First-principles data

1. wurtzite GaN with Ca on 6.25% of the cation sites and compensating vacancies on 2.08% of the N sites, stress-free, one quasi-random Ga45Ca3N47 cell, lowest unconstrained path found for polarization reversal in 48 formula units: r2SCAN (remark: not checked against measurements) ferroelectric switching barrier 98.0 meV per formula unit
2. structurally rearranged fluorine-bearing amorphous Al2O3 that has adsorbed 1.8 HF molecules per square nanometer, 1.11 nm² cell: r2SCAN+rVV10 (remark: a rebuilt layer, which a real surface needn't reach; one patch of a glass that a learned potential made) mean Bader charge before modification of surface Al bonded to 1 F of the added atoms 2.59 e, avg. Bader partial charge, surface Al carrying 1 added F, after modification 2.61 e, initial average length of the back bonds to fluorine and oxygen left intact by the modification, for surface aluminum that binds 1 of the introduced fluorine atoms 1.815 angstrom, average intact back-bond distance to F and O on the modified surface, for surface Al coordinated by 1 added F 1.823 angstrom
3. bare a-InGaZnO4, surface O atom (bonded to Ga, and to Mo of the adsorbate; 0.2 Å below the adsorbate-free surface's top heavy atom) beside intact adsorbed MoF6, coverage 0.86 per nm²: r2SCAN+rVV10 (remark: one small patch, and a learned potential made the glass; partly dissociated, with a bond stretched by over 18%; a bond of the surface opens) bond length d(O-Ga) 1.88 angstrom, surface–adsorbate O–Mo bond length 1.77 angstrom
4. OH-functionalized 4H-SiC(0001) with one group per top-layer Si atom, band of the umbrella of CH3 bonded to Si (3 modes per cell) at the reacting site after the step O-H* + SiMe3(NMe2) → O-SiMe3* + HNMe2, 1.0 nm² cell: PBEsol (remark: not checked against measurements; an idealized termination; the product may have lower forms; rough, from few k-points) infrared band strength per cell, summed over the two in-plane axes 78 km/mol
5. Ir in Fm-3m, (335) surface, unreconstructed, vicinal to (111): RPBE on rescaled PBEsol geometries (remark: not checked against measurements) vacuum work function 5.17 eV [experimental value: Ir (fcc, Fm-3m): work function = 5.3 eV (polycrystal)]
6. HfF4 bulk in C2/c, etch reaction HfF4(s) + 3 Hacac(g) → HfF(acac)3(g) + 3 HF(g): HSE06-D3(BJ)//r2SCAN+rVV10 (remark: only r2SCAN+rVV10 has a lab check's verdict) overall reaction energy per removed atom 2.14 eV
7. CO* → C* + O* on Co/Si-terminated CoSi(100): harmonic transition-state theory on r2SCAN+rVV10//rev-vdW-DF2 (remark: the same calculation in rev-vdW-DF2 missed its lab check on barriers; the energy of spin polarization is rev-vdW-DF2's; the slab's lower magnetic state isn't used) log10 k_fwd (s⁻¹) at 200 °C -17.6, log10 k_fwd (s⁻¹) at 300 °C -12.5, log10 k_fwd (s⁻¹) at 400 °C -8.9, log10 of the fraction of gas-phase collisions with the surface that lead to reaction at 300 °C -9.0
8. low quartz (silica), Os substituting for Si, net spin 2 μB at charge -2 and 3 μB at charge -3: DD-r2SCAN (remark: a lower electronic state was found; an unsure charge correction; such barriers missed their lab check, and real ones can be far lower) height of the crossing point above the initial-state minimum in the configuration coordinate diagram, electron capture at q = -2 0.00 eV, ΔE_b for e⁻ capture (Marcus), initial charge state -2 0.01 eV
9. NH3 adsorbed on fluorinated monoclinic HfO2(-111), with 18.3 F per nm², coverage 0.76 per nm², intact: RPA+rSE@PBEsol//r2SCAN+rVV10 (remark: not checked against measurements; the surface is metastable, as it has a lower form; a bond of the surface opens) energy of adsorption, negative when adsorption is favorable -1.38 eV
10. a shorted capacitor of tetragonal (P42/nmc) ZrO2 (100) between W(110) electrodes, 8 cation planes thick, clamped to the polar phase's lattice, pseudocubic indices, fourfold axis in the plane along the polar phase's long axis, bcc W strained to fit the film, abrupt single-domain model: PBEsol on r2SCAN+rVV10 geometries (remark: not checked against measurements) absolute value of the out-of-plane field E_z in the film 0.4 MV/cm
11. Mo(110), with half a layer of O in threefold hollows (2×1), butanethiol adsorbed, 1.12 nm² cell: RPBE//r2SCAN+rVV10 (remark: not checked against measurements) energy change on adsorption of the intact molecule (negative if bound) 0.03 eV
12. MgF2 (magnesium fluoride) in No. 136, (100) face, rutile-type structure, 18.4 Å slab, relaxed in the 1×1 cell, cut between atomic planes 0.49 Å apart, with F outermost on both sides, for the outermost F atom: r2SCAN vertical shift from the bulk lattice site (positive towards the vacuum) 0.07 angstrom, lateral displacement relative to the bulk-terminated position 0.24 angstrom, Bader charge -0.85 e, minimum F-Mg distance 1.896 angstrom
13. monoclinic (P21/c) Hf0.5Zr0.5O2 with Y on 6.25% of the cation sites, compensating vacancies on 1.56% of the O sites and uncompensated vacancies on 3.12% of the O sites, stress-free, one quasi-random Hf15Zr15Y2O61 cell: LDA (remark: not checked against measurements; an electronic state is unsure) energy above the polar orthorhombic phase (Pca2_1) -22.1 meV per formula unit
14. zinc-blende Ge0.5Si0.5, Zn substituting for Ge, ordered model, charge -2: HSE06 diagonal element of the isotropic on-site force-constant matrix of Zn 9.4 eV/Å²
15. P in place of one Mo atom 2.3 Å below the Mo/Si-terminated tetragonal MoSi2(110) surface, P relaxes off the site: r2SCAN+rVV10 on rescaled rev-vdW-DF2 geometries (remark: the same calculation in rev-vdW-DF2 missed its lab check on pure metals; metastable, as a structure with a displaced host atom lies lower) E_form(P_Mo) with respect to PH3(g) − 3/2 H2(g) and solid Mo 3.92 eV, E_segr from a like site at 4.6 Å depth to this site (negative if exothermic) -1.11 eV
16. the gas-phase dissociative electron attachment e⁻ + Nb(NtBu)(OH) → Nb(OH)⁻ + NtBu: PBE0-D3(BJ)//ωB97X-D3(BJ) (remark: not checked against measurements; a ground state's spin is unsure) thermochemical onset at 0 K 4.60 eV